Computed values

Q: What does r2SCAN give for V₂MoN₃ in P-6m2, #187?
A: The bulk modulus is 359 GPa.

Task: estimate the r2SCAN result for a (110)-oriented Re₂IrAl₂ surface in I4/mmm, #139.
Answer: work function 4.89 eV

Task: estimate the r²SCAN+rVV10 result for BeGa₂S₄ in I-4, #82.
Answer: density 3.47 g/cm³, energy above competing phases -14 meV/atom and cohesive energy 4.12 eV/atom

Q: What does r²SCAN+rVV10 give for chalcopyrite magnesium silicon arsenide (temperature: 300)?
A: The lattice thermal conductivity along c at 300 K by the Boltzmann equation in r2SCAN is 19.88 W/(m K).